Simulation summary

| compound | theory | remark | barrier to pass through the sheet from where it lands [eV] |
|---|---|---|---|
| single In atom on S-deficient freestanding monolayer 1T-HfS2, with a closest pair of S atoms removed from the top and bottom surfaces | rev-vdW-DF2 on r2SCAN+rVV10 geometries | not checked against measurements; assumes that the spin changes freely | 1.75 |
| single In atom on freestanding pristine monolayer 1T-HfSe2 | r2SCAN+rVV10 | not checked against measurements; may not be converged | 4.72 |